{"compound": "beta-Si3N4", "space_group": "P63/m", "system": "vacancy of Si next to interstitial O, charge +3, spin 1/2, about C1 symmetry, nucleus: N with 1 N at 1.36 Å and 2 Si at 1.77 to 1.83 Å, 1.36 Å from the atom with the most spin", "method": "r²SCAN on HSE06 geometries", "¹⁴N NQCC [MHz]": 5.78, "Voronoi spin population of the atom [electrons]": 0.109}
{"compound": "hexagonal GaN", "system": "Cu-for-Ga substitution (CuGa), charge -1, spin 1/2, about Cs symmetry, nucleus: N with 3 Ga at 1.90 to 1.91 Å and 1 Cu at 2.05 Å, 2.05 Å from the atom with the most spin", "method": "r²SCAN on HSE06 geometries", "¹⁴N NQCC [MHz]": -1.12, "Voronoi spin population of the atom [electrons]": 0.039}